Compound	Symmetry	Case	Theory	Remark	Result	measured
MnP-type WP	#62	bismuth incorporated on the phosphorus sublattice, 1 in every 16 substituted	DFT-r2SCAN	-	density of states within about 0.4 eV of the Fermi level 0.470 states/eV per atom	-
Mg2Au2Ag3	C2/m	-	PET-OMAD-S (machine-learned potential)	-	shear modulus (Hill average) 35.14 GPa; Young's modulus (Hill average) 94.23 GPa; Poisson's ratio (Hill average) 0.341; longitudinal speed of sound in a polycrystal 3.684 km/s; transverse speed of sound in a polycrystal 1.811 km/s; elastic Debye temperature 235.6 K	-
Hf4NbC5	R-3m	B substituting for C (site 3 of 3), 1 in 20	r²SCAN+D3(BJ)	-	density of states within about 0.4 eV of the Fermi level 0.189 states/eV per atom	-
Ti2O3	-	(11-20) thin film, roughly 8 angstroms thick	v2-sregTM	-	density of states within about 0.2 eV of the Fermi level 0.379 states/eV per atom	-
CaMnRuSi2	I-4m2	(100) surface, 4.0 Å film	DFT-PBEsol	-	surface energy 1.9 J/m2	-
Sc3Ni7P4	#12	neutral missing nickel atom (site 1 of 4), 28 atoms per supercell, pure elements as reference	DFT-r2SCAN	-	defect formation energy 1.4 eV	-
Sr3V2O8	R-3m	Ni substituting for V, 1 in 4	DFT-HSE06	-	theoretical widest gap near the Fermi level 1.852 eV; net spin moment of the cell 1 μB; largest spin moment on one atom 1.179 μB	undoped Sr3V2O8 (rhombohedral, R-3m): optical gap = 3.85 eV (fundamental absorption boundary, optical absorption)
Al2CS	I-42d	(110) surface, 7.1 Å film	DFT-HSE06	-	theoretical smallest direct gap 2.401 eV	-
PdIn	#12	neutral missing indium atom (next to 5 In and 6 Pd), 30-atom cell, In-rich growth conditions	DFT-HSE06	doubtful: it includes the strain energy of another functional's geometry	defect formation energy 2.2 eV	-
ordered SrGa1.5Al0.5	#187	neutral aluminum interstitial, calculated in a cell of 24 atoms	DFT-r2SCAN	-	largest shift of a host atom 0.991 Å	-
kesterite Cu2ZnSnS4	-	nickel incorporated on the tin sublattice, 1 in every 5 substituted	DFT-r2SCAN	-	lattice constant a 5.377 Å; lattice constant c 10.74 Å; mean distance from the doped site to its 4 nearest neighbours 2.233 Å; change in volume per atom -2.114 %	-
Sn4PtSe10	P-3m1	neutral Se interstitial, 45-atom cell, from the pure elements	DFT (LDA)	doubtful: it includes the strain energy of another functional's geometry	defect formation energy 0.4 eV	-
ordered Hf0.75Ti0.25O2	#71	-	DFT-HSE06	-	bulk modulus 228 GPa	-
Hf4NiSi	#97	platinum incorporated on the nickel sublattice, 1 in every 4 substituted	HISS	doubtful: the average over energy may be far from the value at the Fermi level itself, and can even change the other way	density of states within about 0.4 eV of the Fermi level 0.704 states/eV per atom	-
MgIn2Ga2	P4/mbm	-	PET-MAD-S 1.6 (machine-learned potential)	-	lowest optical phonon at the zone centre (negative if imaginary) 33.75 cm⁻¹	-
L21 Zr2TiAl	-	-	DFT (LDA)	-	density of states within about 0.4 eV of the Fermi level 1.428 states/eV per atom; spin polarisation near the Fermi level 1.20 %; largest spin moment on one atom 0.679 μB	-